Calculated properties

CsLaSnSe4 (P21) was studied in r2SCAN+rVV10, where its magnetization M equals 0.00 μB per atom.
KCdSb (No. 194) was studied in r²SCAN, where its magnetization M equals 0.00 μB per atom.
Mo$_9$H (No. 119) was studied in r²SCAN, where its magnetization M equals 0.00 μB per atom.
Ti$_2$VC$_2$ (No. 12) was studied in r²SCAN, where its magnetization M equals 0.00 μB per atom.
Na2HfSe3 (C2/m) was studied in r2SCAN+D3, where its magnetization M equals 0.00 μB per atom.
Within optB86b-vdW, Na2ErInTe4 (R-3m) (remark: 4f moments left out) is found to have a magnetization M of 0.00 μB per atom.
Within r2SCAN+rVV10, MgP$_2$O$_6$ (No. 15) is found to have a magnetization M of 0.00 μB per atom.
Be$_2$Al$_2$O$_5$ (No. 12) was studied in HSE06, where its magnetization M equals 0.00 μB per atom.
Within HSE06, Mn$_2$FeCl$_6$ (No. 58) is found to have a magnetization M of 0.00 μB per atom.
CoS (No. 129) was studied in r2SCAN+rVV10, where its magnetization M equals 0.27 μB per atom.
Within r²SCAN, Tm3ScO6 (R3) (remark: 4f moments left out) is found to have a magnetization M of 0.00 μB per atom.
Within r2SCAN+rVV10, HfAsTe (Immm) is found to have a magnetization M of 0.00 μB per atom.
Within r²SCAN, EuBO$_3$ (No. 4) is found to have a magnetization M of 1.20 μB per atom.
CsAlF$_4$ (No. 123) was studied in r2SCAN0, where its magnetization M equals 0.00 μB per atom.
Within HSE06, NaLiPdH$_4$ (No. 47) is found to have a magnetization M of 0.00 μB per atom.
Cr(SO$_4$)Cl (No. 15) was studied in r2SCAN+U, where its magnetization M equals 0.00 μB per atom.
Within r2SCAN+rVV10, NaAgHgO$_2$ (No. 9) is found to have a magnetization M of 0.00 μB per atom.
Within r2SCAN+rVV10, LiAu$_2$I$_3$ (No. 12) is found to have a magnetization M of 0.00 μB per atom.
Mg$_2$BeP$_2$ (No. 14) was studied in HSEsol, where its magnetization M equals 0.00 μB per atom.
Tl$_3$TaS$_4$ (No. 217) was studied in HSE06, where its magnetization M equals 0.00 μB per atom.
Within r²SCAN, Ag2AsCl5 (P-1) is found to have a magnetization M of 0.00 μB per atom.
Within PBE, CsFeNbO$_4$ (No. 82) is found to have a magnetization M of 0.57 μB per atom.
Within r²SCAN, HBO$_2$ (No. 19) is found to have a magnetization M of 0.00 μB per atom.
Li6B5 (P-6m2) was studied in PBE, where its magnetization M equals 0.00 μB per atom.